The recoil ejection of Ti from the surface of unterminated rutile TiO2(110) (kick along the outward normal to the Ti atom, which has 5 Ti-O bonds to the surface and lies 1.44 Å below the highest atom, 1.15 nm² cell at 0 K) was studied in r2SCAN molecular dynamics (remark: not checked against measurements; the free atom's calculated spin isn't the real one's), where its estimated final outward KE of ejected Ti following a recoil of 27.24 eV equals 0.84 eV and its estimated final outward KE of ejected Ti following a recoil of 29.53 eV equals 3.88 eV.